When a Ga atom (bonded to 4 O; 3.99 Å from the defect) at interstitial H (charge +1; as a hydroxyl; nearest metals Ga at 2.3 Å, Ga at 2.6 Å, Ga at 2.7 Å, Ga at 2.7 Å and Ga at 2.9 Å) in amorphous-phase Ga2O3 is calculated with LAK on r2SCAN geometries (remark: such values missed their lab check; a learned potential made the glass), the quadrupole coupling C_Q of ⁷¹Ga is 7.5 MHz. When a Ga atom (with a share of the trapped electrons; neighbours O at 1.93, 1.95 and 1.97 Å; nearest metal Zn at 2.60 Å; 1.29 Å from the defect) at an O vacancy (charge 0; the missing O was bonded to 2 Ga and 1 Zn; nearest metals Ga at 1.3 Å, Zn at 1.8 Å, Ga at 2.4 Å, Ga at 2.9 Å and Zn at 3.5 Å) in amorphous oxide of Ga and Zn in the atomic ratio 5:1 is calculated with r2SCAN (remark: such values missed their lab check; a learned potential made the glass), the quadrupole coupling C_Q of ⁷¹Ga is -29.0 MHz and the field-gradient asymmetry η is 0.18. We ran LAK on r2SCAN geometries on a Ga atom (with a share of the trapped electrons; neighbours O at 1.93, 1.97, 2.04 and 2.25 Å; nearest metal Ga at 2.38 Å; 4.48 Å from the defect) at interstitial H (charge -1; as a hydroxyl; nearest metals Ga at 2.1 Å, Ga at 2.3 Å, In at 2.4 Å, Zn at 2.7 Å and Zn at 3.2 Å) in a-InGaZnO (In:Ga:Zn = 2:3:1) (remark: such values missed their lab check; a learned potential made the glass; the structure isn't a minimum in HSE06; metals trap two of the electrons, and in HSE06 such forms are almost never as stable as charge +1) and found that its quadrupole coupling C_Q of ⁷¹Ga is -14.5 MHz and its field-gradient asymmetry η is 0.80. When a Ga atom (bonded to 5 O; to 6 O without the defect; 2.35 Å from the defect) at an O vacancy holding one H (charge +1; as H on metal; the missing O was bonded to 3 Ga; nearest metals Ga at 1.7 Å, Ga at 1.9 Å, Ga at 2.4 Å, Ga at 3.6 Å and Ga at 3.8 Å) in amorphous In-Ga-Zn oxide (In:Ga:Zn = 1:4:1) is calculated with HSE06 on r2SCAN geometries (remark: such values missed their lab check; a learned potential made the glass), the quadrupole coupling C_Q of ⁷¹Ga is 14.8 MHz. When a Ga atom (bonded to 4 O; 3.95 Å from the defect) at interstitial H (charge -1; as H on metal; nearest metals Zn at 1.7 Å, Zn at 1.7 Å, Ga at 2.6 Å, Ga at 3.0 Å and Zn at 3.4 Å) in amorphous oxide of Ga and Zn in the atomic ratio 1:1 is calculated with r2SCAN (remark: such values missed their lab check; a learned potential made the glass; the structure isn't a minimum in HSE06; usually not the lowest form at this charge), the quadrupole coupling C_Q of ⁷¹Ga is 16.2 MHz and the field-gradient asymmetry η is 0.46. We ran HSE06 on r2SCAN geometries on a Ga atom (bonded to 4 O; to 5 O without the defect; 3.48 Å from the defect) at an O vacancy (charge +2; the missing O was bonded to 1 In and 2 Ga; nearest metals Ga at 2.1 Å, Ga at 2.3 Å, In at 2.4 Å, Ga at 3.1 Å and Ga at 3.2 Å) in amorphous oxide of In and Ga in the atomic ratio 1:5 (remark: such values missed their lab check; a learned potential made the glass; includes a lasting rearrangement of the glass) and found that its quadrupole coupling C_Q of ⁷¹Ga is 34.6 MHz. When a Ga atom (bonded to 4 O at 1.85 to 1.91 Å) (the higher in coupling of 2 such) in a-InGaZnO (In:Ga:Zn = 1:2:1) (pristine, quenched model 5) is calculated with r2SCAN (remark: such values missed their lab check; a learned potential made the glass), the quadrupole coupling C_Q of ⁷¹Ga is 21.9 MHz and the field-gradient asymmetry η is 0.56. We ran HSE06 on r2SCAN geometries on a Ga atom (bonded to 4 O; to 5 O without the defect; 3.18 Å from the defect) at interstitial H (charge -1; as H on metal; nearest metals Zn at 1.7 Å, Ga at 1.7 Å, Zn at 2.6 Å, Ga at 3.2 Å and In at 3.3 Å) in a-InGaZnO (In:Ga:Zn = 1:1:2) (remark: such values missed their lab check; a learned potential made the glass; usually not the lowest form at this charge; includes a lasting rearrangement of the glass) and found that its quadrupole coupling C_Q of ⁷¹Ga is 16.0 MHz. When a Ga atom (with a share of the trapped electrons; neighbours O at 1.88, 1.95 and 1.99 Å; nearest metal Ga at 2.55 Å; 1.69 Å from the defect) at an O vacancy (charge 0; the missing O was bonded to 1 In and 2 Ga; nearest metals Ga at 1.5 Å, Ga at 1.7 Å, In at 2.3 Å, In at 3.5 Å and In at 3.6 Å) in amorphous In-Ga oxide (In:Ga = 1:1) is calculated with HSE06 on r2SCAN geometries (remark: such values missed their lab check; a learned potential made the glass), the quadrupole coupling C_Q of ⁷¹Ga is -20.2 MHz and the field-gradient asymmetry η is 0.23. When a Ga atom (bonded to 4 O; 3.48 Å from the defect) at an O vacancy holding one H (charge -1; as H on metal; the missing O was bonded to 3 In and 1 Ga; nearest metals In at 1.9 Å, Ga at 2.1 Å, In at 2.1 Å, In at 2.6 Å and In at 3.3 Å) in amorphous In-Ga oxide (In:Ga = 2:1) is calculated with HSE06 on r2SCAN geometries (remark: such values missed their lab check; a learned potential made the glass; the structure isn't a minimum in HSE06; it may ionize in a larger cell; metals trap two of the electrons, and in HSE06 such forms are almost never as stable as charge +1), the quadrupole coupling C_Q of ⁷¹Ga is 15.4 MHz. We ran r2SCAN on a Ga atom (bonded to 4 O; 3.30 Å from the defect) at an O vacancy holding one H (charge +1; as H on metal; the missing O was bonded to 1 In, 1 Ga and 1 Zn; nearest metals Zn at 1.8 Å, In at 2.0 Å, Ga at 2.5 Å, Ga at 3.3 Å and In at 3.7 Å) in amorphous InGaZnO4 generated with a cooling rate of 3 K/ps (remark: such values missed their lab check; a learned potential made the glass) and found that its quadrupole coupling C_Q of ⁷¹Ga is 25.2 MHz and its field-gradient asymmetry η is 0.26. We ran HSE06 on r2SCAN geometries on a Ga atom (bonded to 4 O; 2.03 Å from the defect) at an O vacancy (charge +2; the missing O was bonded to 2 Ga and 1 Zn; nearest metals Ga at 1.9 Å, Ga at 2.0 Å, Zn at 2.0 Å, Zn at 3.2 Å and Ga at 3.3 Å) in amorphous oxide of Ga and Zn in the atomic ratio 2:1 (remark: such values missed their lab check; a learned potential made the glass; includes a lasting rearrangement of the glass) and found that its quadrupole coupling C_Q of ⁷¹Ga is -18.3 MHz. We ran r2SCAN on a Ga atom (bonded to 5 O; 3.40 Å from the defect) at an O vacancy (charge 0; the missing O was bonded to 2 In and 1 Ga; nearest metals Ga at 1.5 Å, In at 1.8 Å, In at 2.3 Å, Ga at 3.4 Å and Ga at 3.4 Å) in amorphous In-Ga oxide (In:Ga = 1:2) (remark: such values missed their lab check; a learned potential made the glass) and found that its quadrupole coupling C_Q of ⁷¹Ga is 26.8 MHz and its field-gradient asymmetry η is 0.74. We ran LAK on r2SCAN geometries on a Ga atom (bonded to 4 O; 3.72 Å from the defect) at an O vacancy (charge +2; the missing O was bonded to 1 Ga and 3 Zn; nearest metals Zn at 2.3 Å, Zn at 2.4 Å, Zn at 2.7 Å, Ga at 3.0 Å and Ga at 3.5 Å) in amorphous oxide of Ga and Zn in the atomic ratio 1:2 (remark: such values missed their lab check; a learned potential made the glass) and found that its quadrupole coupling C_Q of ⁷¹Ga is -20.0 MHz.